DFT results

1. rhombohedral HgPbSTe (R3m), neutral lead on the mercury site, 32-atom supercell, referenced to the pure elements: r²SCAN formation energy -0.13 eV
2. monoclinic Al3In3As5Sb (Cm), neutral arsenic vacancy (next to 2 Al and 2 In), 36-atom supercell, referenced to the pure elements: MACE-MPA-0 (machine-learned potential) formation energy 2.35 eV
3. hexagonal tantalum molybdenum telluride TaMoTe4 (P-6m2), neutral tantalum on the molybdenum site, 24-atom supercell, referenced to the pure elements: rev-vdW-DF2 formation energy -0.21 eV
4. Ca3ZnCu2O6 (P2/m), neutral Zn-on-Cu antisite, 24-atom cell, from the pure elements: GGA-PBE formation energy -0.75 eV
5. orthorhombic GeSi5 (Cmc21), neutral silicon vacancy (site 5 of 5), 36-atom supercell, Ge-rich conditions: MACE-MPA-0 (machine-learned potential) formation energy 2.33 eV
6. orthorhombic Co2NbSbS2 (Pmn21), neutral antimony vacancy, 24-atom supercell, referenced to the pure elements: PET-OMAD-S (machine-learned potential) formation energy 2.01 eV
7. trigonal AlGa2P2As (P3m1), neutral phosphorus vacancy (next to 1 Al and 3 Ga), 24-atom supercell, referenced to the pure elements: GGA-PBE (remark: doubtful: it includes the strain energy of another functional's geometry) formation energy 2.93 eV
8. alpha-sodium aluminate (R-3m), neutral sodium on the aluminum site, 28-atom supercell, +1.2% in-plane biaxial strain, (0001)-oriented in the ordered crystal's frame, pure-element reservoirs: MACE-MPA-0 (machine-learned potential) formation energy 7.38 eV
9. trigonal platinum germanide Pt2Ge (P31m), neutral platinum vacancy (10-fold site), 27-atom supercell, Ge-rich conditions: PET-OMat-S (machine-learned potential) formation energy -0.18 eV
10. GeSb2Se2Te2, neutral germanium vacancy in a sheet, 28-atom supercell, referenced to the pure elements: DFT-LDA formation energy 1.25 eV
11. ZnSnAs2 (R3m), neutral Zn-on-As antisite (next to 1 Sn and 3 Zn), 28-atom cell, from the pure elements: optB88-vdW (remark: doubtful: it includes the strain energy of another functional's geometry) formation energy 1.55 eV
12. trigonal gallium aluminum nitride GaAlN2 (P3m1), neutral aluminum on the gallium site (site 2 of 2), 32-atom supercell, referenced to the pure elements: GGA-PBE formation energy -1.91 eV
13. monoclinic yttrium niobate, neutral yttrium vacancy, 24-atom supercell, referenced to the pure elements: r²SCAN formation energy 15.94 eV
14. orthorhombic arsenic (Cmce), neutral native arsenic interstitial, 24-atom supercell, referenced to the pure elements: PBE+D3(BJ) formation energy 2.19 eV
15. RuPtCu2Al8 (C222), neutral Pt-on-Cu antisite (next to 8 Al and 2 Ru), 36-atom cell, from the pure elements: rSCAN (remark: doubtful: it includes the strain energy of another functional's geometry) formation energy -1.27 eV
16. trigonal Si3C (P3m1), neutral silicon vacancy (site 8 of 9), 36-atom supercell, C-rich conditions: r²SCAN formation energy 0.21 eV